| Formula | Space group | Case | Functional | Remark | Result |
|---|---|---|---|---|---|
| polar orthorhombic (Pca21) ZrO2 with Ge on 6.25% of the cation sites | - | (001) film at -3% biaxial strain, one quasi-random Zr30Ge2O64 cell, uniform polarization reversal with the polar and spacer layers swapping roles | HSE06 on r2SCAN+rVV10 geometries | not checked against measurements | switching barrier 23.4 meV per formula unit |
| interstitial C at the asymmetric 61.9° grain boundary (1 -5 5)/(-7 -1 1) (Σ17) in bcc Mo | - | site ranked 48 of 64 from the most stable by a learned potential, 0.71 solute atoms per nm² | DFT (r2SCAN) | - | shortest C-Mo distance 1.95 Å; Bader charge of the C solute -1.54 e; Voronoi volume of the C solute 9.5 Å³ |
| gas-phase dissociative electron attachment e⁻ + Si(NHtBu) → Si + NHtBu⁻ | - | - | ωB97M-V//ωB97X-D3(BJ) | not checked against measurements | thermochemical threshold energy at 0 K 3.47 eV |
| α-quartz silicon dioxide | P3_221 | missing O atom (VO), net spin moment: 0 μB for charge 0, 1 μB for charge -1 | HISS | the same atoms are lower as another defect; from an extrapolated curve; such values missed their lab check | relaxation energy (charge -1, from the geometry of charge 0) 1.87 eV; Huang Rhys factor (charge -1, from the geometry of charge 0) 56 |
| indium(III) nitride | P6_3mc | Al substituting for In at the I1 intrinsic stacking fault on (0001), charge state 0 | DFT (r2SCAN) | not checked against measurements | segregation energy (on the site nearest the fault plane, negative if bound) 0.021 eV; segregation energy (on the lowest site near the fault, negative if bound) 0.001 eV; change in the fault energy per 1% of sites (estimated for a dilute random solution) -0.2 mJ/m² |
| Si(100)-(2×1) with H-Si-Si-H surface dimers (one H per dimer atom) | - | reaction Si-H* + MoO2Cl2 → Si-Cl* + MoHO2Cl at a full inhibitor layer of butylphosphonic acid (bound by BuPO3H2 + H* → PC4H10O3* + H2; 5.1 per nm²), 1.18 nm² supercell, gas pressure 10 Pa | transition-state theory on HSE06-D3(BJ)//r2SCAN+rVV10 | not checked against measurements; a higher saddle may lie on the way; from a constrained structure, not a true saddle; the true top may be higher; with estimated vibrations | log10 of the rate constant of the reaction from the adsorbed state in s⁻¹ (400 °C) -4.4 |
| amorphous Al2O3 with 7.2 F per nm² | - | surface F atom (bonded to 2 Al; 0.2 Å above the adsorbate-free surface's top heavy atom) beside intact adsorbed SiF4, coverage 0.90 per nm² | r2SCAN+rVV10 | one small patch, and a learned potential made the glass; the surface is metastable, as it has a lower form; at best metastable, as a reacted form is lower; a bond of the surface opens | shortest bond length F-Al 1.83 Å; longest bond length F-Al 1.91 Å |
| layered-hexagonal AlN with zero layer buckling imposed | - | σ = 0 | DFT (PBEsol) | not checked against measurements | energy relative to the wurtzite phase 184.7 meV per formula unit |
| cubic yttria | - | N–H defect pair (N_O–H_i), lowest-energy structure taken separately for each charge | DD-r2SCAN | the pair may not be bound; not checked against measurements | relaxation volume (charge -2, Fermi level at the valence band top) 8.4 Å³; relaxation volume (charge -2, Fermi level at the conduction band bottom) -1.0 Å³; slope of the formation energy with tensile biaxial strain in the (001) plane (charge -2, Fermi level at the valence band top, minimum over orientations) -83 meV/%; slope of the formation energy with tensile biaxial strain in the (001) plane (charge -2, Fermi level at the valence band top, maximum over orientations) -80 meV/%; slope of the formation energy with tensile strain under uniaxial stress along [110] (charge -2, Fermi level at the valence band top, minimum over orientations) -53 meV/%; slope of the formation energy with tensile strain under uniaxial stress along [110] (charge -2, Fermi level at the valence band top, maximum over orientations) -12 meV/% |
| one Sn atom on suspended single-layer 1H-MoSe2 with a vacancy cluster of one Mo plus its six nearest-neighbour Se atoms | - | - | r2SCAN+rVV10 | not checked against measurements; the empty opening is metastable; the atom falls into the opening, which then holds it; leaving the opening costs more | barrier to pass through the sheet from where it lands 0.00 eV |
| polar orthorhombic (Pca21) Hf0.5Zr0.5O2 with Sc on 12.5% of the cation sites and compensating vacancies on 3.12% of the O sites | - | (001) film, equibiaxial strain +2%, one SQS realization, cell contents Hf14Zr14Sc4O62 | r2SCAN+rVV10 | - | mean Bader charge of Sc 2.12 e; mean Bader charge of Hf 2.73 e; mean Bader charge of Zr 2.68 e; mean Bader charge of O -1.36 e |
| amorphous HfO2 film on amorphous InGaZnO4 | - | O atom (bonded to 3 Hf at 2.05 to 2.19 Å; 5.4 Å from the defect's centre; 4.1 Å into the amorphous HfO2 from the interface) at an O vacancy with added 2 F (charge 0; 0.8 Å into the amorphous HfO2 from the interface) in a stack | r2SCAN ΔSCF on HSE06 geometries | atoms' shifts narrowly missed their lab check; one small model of the interface; includes a wider rearrangement of the stack; atoms move off their sites; the band offset between the layers probably has the wrong sign | core-level O 1s binding-energy shift (relative to the mean line inside the amorphous InGaZnO4 without the defect) -1.22 eV |